Calculated properties

Calculations on thermal ALD of NbSi2 on Si-terminated NbSi2(10-12) using NbI5, SiCl4 and H2 in sequence (doses: 10 Pa for 2 s then 100 Pa for 10 s then 100 Pa for 10 s, with 5 s purges) with a mean-field microkinetic model on optB88-vdW//rev-vdW-DF2 (worse than guessing on published processes) (remark: this model missed its lab check; some by-products' volatility is assumed; saturation is unsure, as dense layers rebuild the surface; no growth of NbSi2; that may be false, as this functional puts deposition too far uphill; not yet steady) yield a net number of Nb atoms deposited per unit area per cycle at 100 °C of 0.00 atoms/nm².